First-principles data

compound; system; method; remark; result
orthorhombic barium indate (100)/orthorhombic barium titanate (010) interface; -; r2SCAN+rVV10; -; "work of separation 1.86 J m-2; minimum distance across the interface d_min 1.93 Å; interfacial dipole shift 0.53 eV"
film of orthorhombic yttrium fluoride (010) on cubic SnF₃(110); -; r2SCAN+rVV10 with HSE06 band edges; -; "valence band offset of YF₃ with respect to SnF₃ -2.58 eV; conduction band offset of YF₃ with respect to SnF₃ 3.76 eV"
Im-3m V(100) on Fm-3m HoS(100); -; r2SCAN+rVV10; -; "work of separation 1.95 J m-2; minimum distance across the interface d_min 2.36 Å; work function difference (V minus HoS) 1.42 eV"
Al₀.₀₆₂₅In₀.₉₃₇₅As/In₀.₅Ga₀.₅As₀.₆₈₇₅Sb₀.₃₁₂₅ on a (001) GaSb substrate; -; HSE06 + SOC; -; "conduction band offset of In0.5Ga0.5As0.6875Sb0.3125 with respect to Al0.0625In0.9375As 0.124 eV; valence band offset of Al0.0625In0.9375As with respect to In0.5Ga0.5As0.6875Sb0.3125 -0.354 eV; computed Eg(In₀.₉₃₇₅Al₀.₀₆₂₅As) 0.359 eV; computed Eg(In₀.₅Ga₀.₅As₀.₆₈₇₅Sb₀.₃₁₂₅) 0.129 eV"
interface between ZrBi and gallium nitride (0001̄); -; r2SCAN meta-GGA; -; interfacial energy 0.78 J m-2
film of tetragonal SrCu₂O₂(100) on orthorhombic yttrium orthoferrite (110); -; r2SCAN+rVV10 with HSE06 band edges; -; "valence band offset of SrCu₂O₂ with respect to YFeO₃ 1.74 eV; conduction band offset of SrCu₂O₂ with respect to YFeO₃ 1.21 eV"
Ir₃Hf/a-HfO₂ gate stack; -; r2SCAN with HSE06 band edges; "a learned potential made the glass; doubtful"; Schottky barrier to the valence band 3.623 eV
crystalline W₃Cr/a-Al₂O₃ gate stack, with 7 interfacial O atoms per nm²; -; r2SCAN meta-GGA; "a learned potential made the glass; this method failed its lab check"; metal gate effective work function 4.651 eV
Te_As at the interface of Al(001) with As-terminated GaAs(001); sheet concentration of 1.56×10¹⁴ atoms/cm²; HSE06 hybrid DFT; "an idealized interface; the same calculation in r2SCAN failed its lab check on Si and Ge"; "ΔE (substituting for As in bulk GaAs, relative to the main interface site) 1.06 eV; ΔE vs. main interface site (As site, 3rd atomic layer of GaAs) 0.28 eV; energy on the As site in the first atomic layer of GaAs relative to the main interface site 0.00 eV"
bismuth substituted for germanium or silicon at the interface of Ge grown on Si(001); sheet concentration of 1.69×10¹⁴ atoms/cm²; r2SCAN meta-GGA; -; "dopant segregation energy (interface minus Si bulk) 0.02 eV; dopant segregation energy (interface minus Ge bulk) -0.09 eV; partition energy ΔE_part (in Ge relative to in Si) 0.11 eV"
cubic VRh₃(111)/monoclinic Pt₃Si(110) interface; -; r2SCAN+rVV10; -; "work of separation 4.69 J m-2; minimum distance across the interface d_min 2.43 Å; work function difference (VRh₃ minus Pt₃Si) -0.50 eV"
cubic aluminum arsenide (110)/trigonal BaMg₂As₂(0001) interface; -; r2SCAN+rVV10; -; "work of separation 0.82 J m-2; minimum distance across the interface d_min 2.50 Å; interfacial dipole shift 1.44 eV"
tetragonal copper aluminum ditelluride (110)/tetragonal germanium dioxide (100) interface; -; r2SCAN+rVV10; -; "work of separation 0.71 J m-2; minimum distance across the interface d_min 1.81 Å; interfacial dipole shift -0.90 eV"
AlGaAs₂/a-La₀.₆Sc₀.₄O₁.₅ interface; -; dielectric-dependent PBE0; "a learned potential made the glass; this method failed its lab check"; computed Eg (insulator) 5.373 eV
Mg2Cu on In2AsP(001); -; r2SCAN with HSE06 band edges; this method failed its lab check; "Schottky barrier to the conduction band -0.34 eV; Schottky barrier to the valence band 1.09 eV"
LaZn on AlGaN2(0001); -; r2SCAN meta-GGA; -; interfacial energy 0.23 J m-2
interface between Y₂Au and germanium(100); -; r2SCAN with HSE06 band edges; this method failed its lab check; "Schottky barrier to the conduction band 0.13 eV; Schottky barrier to the valence band 0.52 eV"
Si in place of Al or In at the interface of In0.5Al0.5As on InP(001); 1.43×10¹⁴ per cm²; HSE06 hybrid DFT; -; "ΔE (substituting for In in bulk InP, relative to the main interface site) 0.06 eV; ΔE vs. main interface site (In site, 3rd atomic layer of InP) 0.00 eV; energy on the In site in the first atomic layer of InP relative to the main interface site 0.08 eV; ΔE (substituting for In in bulk In₀.₅Al₀.₅As, relative to the main interface site) 0.22 eV"
Mg₀.₆₈₇₅Hg₀.₃₁₂₅Te/cadmium telluride on a (001) CdTe substrate; -; HSE06 + SOC; -; "conduction band offset of CdTe with respect to Mg0.6875Hg0.3125Te -0.083 eV; valence band offset of Mg0.6875Hg0.3125Te with respect to CdTe -0.219 eV; computed Eg(Hg₀.₃₁₂₅Mg₀.₆₈₇₅Te) 1.568 eV; computed Eg(CdTe) 1.266 eV"
1L bismuth oxychloride contacted by tantalum disulfide; -; r2SCAN+rVV10 with HSE06 band edges; this method failed a lab check: a barrier's change between two contacts, against spectra; Schottky barrier to the valence band 2.155 eV
orthorhombic molybdenum diphosphide (010)/hexagonal vanadium aluminum carbide (101̄0) interface; -; r2SCAN+rVV10; -; "work of separation 1.58 J m-2; minimum distance across the interface d_min 2.28 Å; work function difference (MoP₂ minus V₂AlC) 0.64 eV"
β-Ga2O3/β-Al0.25Ga1.75O3 on β-Al0.25Ga1.75O3(010); -; a dielectric-dependent hybrid + SOC; this method failed a lab check: barrier for holes; valence band offset of β-Ga₂O₃ with respect to β-Al₀.₂₅Ga₁.₇₅O₃ -0.030 eV
Pn-3m Cu2O(110) on I-42m Cu2CdSiTe4(110); -; r2SCAN+rVV10 with HSE06 band edges; -; "valence band offset of Cu₂O with respect to Cu₂CdSiTe₄ -0.38 eV; conduction band offset of Cu₂O with respect to Cu₂CdSiTe₄ 0.43 eV"
zinc aluminate (001) covered by palladium(111); -; r2SCAN+rVV10 with HSE06 band edges; -; Schottky barrier to the conduction band 3.23 eV